Crystal	Symmetry	Functional	Remark	Result
tetragonal holmium titanium silicide HoTiSi	P4/nmm	r2SCAN	-	largest phonon frequency in the Brillouin zone 320 cm^-1; average phonon wavenumber 194 cm^-1; equivalent Debye temperature for the first phonon frequency moment 372 K; largest frequency gap in the phonon band structure 32 cm^-1; zero-point vibrational energy (ZPVE) 36.1 meV atom⁻¹; specific heat at constant volume at 298 K 0.286 J/g·K
hexagonal Pr₃WO₆(BO₃)	P6₃	r2SCAN	-	largest phonon frequency in the Brillouin zone 1342 cm^-1; highest Γ-point LO phonon wavenumber 1342 cm^-1; average phonon wavenumber 399 cm^-1; equivalent Debye temperature for the first phonon frequency moment 765 K; largest frequency gap in the phonon band structure 317 cm^-1; zero-point vibrational energy (ZPVE) 74.2 meV atom⁻¹
Ge2SeS	R3m	r2SCAN+rVV10	-	largest phonon frequency in the Brillouin zone 355 cm^-1; highest Γ-point LO phonon wavenumber 355 cm^-1; average phonon wavenumber 157 cm^-1; equivalent Debye temperature for the first phonon frequency moment 302 K; largest frequency gap in the phonon band structure 58 cm^-1; zero-point vibrational energy (ZPVE) 29.2 meV atom⁻¹
MnCrSb2O8	Cmmm	r2SCAN+U	-	largest phonon frequency in the Brillouin zone 792 cm^-1; highest Γ-point LO phonon wavenumber 779 cm^-1; average phonon wavenumber 407 cm^-1; equivalent Debye temperature for the first phonon frequency moment 782 K; largest frequency gap in the phonon band structure 18 cm^-1; zero-point vibrational energy (ZPVE) 75.8 meV atom⁻¹
trigonal lithium chromium sulfide LiCrS₂	P3̄m1	r2SCAN	-	largest phonon frequency in the Brillouin zone 437 cm^-1; average phonon wavenumber 254 cm^-1; equivalent Debye temperature for the first phonon frequency moment 487 K; largest frequency gap in the phonon band structure 0 cm^-1; zero-point vibrational energy (ZPVE) 47.2 meV atom⁻¹; specific heat at constant volume at 298 K 0.711 J/g·K
monoclinic europium tin fluoride EuSnF₇	P2₁	r2SCAN	-	largest phonon frequency in the Brillouin zone 645 cm^-1; highest Γ-point LO phonon wavenumber 636 cm^-1; average phonon wavenumber 264 cm^-1; equivalent Debye temperature for the first phonon frequency moment 507 K; largest frequency gap in the phonon band structure 64 cm^-1; zero-point vibrational energy (ZPVE) 49.1 meV atom⁻¹
orthorhombic ordered HgTe₀.₂₅S₀.₇₅	Pmn2₁	r2SCAN+rVV10	may be too low, without LO-TO splitting	largest phonon frequency in the Brillouin zone 276 cm^-1
Mg4NiO5	C2/m	r2SCAN+U	-	largest phonon frequency in the Brillouin zone 684 cm^-1; highest Γ-point LO phonon wavenumber 680 cm^-1; average phonon wavenumber 387 cm^-1; equivalent Debye temperature for the first phonon frequency moment 742 K; largest frequency gap in the phonon band structure 0 cm^-1; zero-point vibrational energy (ZPVE) 72.0 meV atom⁻¹
Dy3Au3Sb4	I-43d	r2SCAN	-	largest phonon frequency in the Brillouin zone 174 cm^-1; average phonon wavenumber 102 cm^-1; equivalent Debye temperature for the first phonon frequency moment 196 K; largest frequency gap in the phonon band structure 0 cm^-1; zero-point vibrational energy (ZPVE) 19.0 meV atom⁻¹; specific heat at constant volume at 298 K 0.156 J/g·K
tetragonal ordered BeSn₀.₅Si₀.₅P₂	I4̄	r2SCAN	-	largest phonon frequency in the Brillouin zone 614 cm^-1; highest Γ-point LO phonon wavenumber 614 cm^-1; average phonon wavenumber 340 cm^-1; equivalent Debye temperature for the first phonon frequency moment 653 K; largest frequency gap in the phonon band structure 49 cm^-1; zero-point vibrational energy (ZPVE) 63.3 meV atom⁻¹
hexagonal yttrium niobium sulfide YNb₃S₆	P6₃/mcm	r2SCAN	-	largest phonon frequency in the Brillouin zone 427 cm^-1; highest Γ-point LO phonon wavenumber 427 cm^-1; average phonon wavenumber 259 cm^-1; equivalent Debye temperature for the first phonon frequency moment 498 K; largest frequency gap in the phonon band structure 10 cm^-1; zero-point vibrational energy (ZPVE) 48.2 meV atom⁻¹
rhombohedral iron aluminum carbide Fe₃AlC	R3̄m	r2SCAN	-	largest phonon frequency in the Brillouin zone 748 cm^-1; average phonon wavenumber 313 cm^-1; equivalent Debye temperature for the first phonon frequency moment 601 K; largest frequency gap in the phonon band structure 237 cm^-1; zero-point vibrational energy (ZPVE) 58.3 meV atom⁻¹; specific heat at constant volume at 298 K 0.488 J/g·K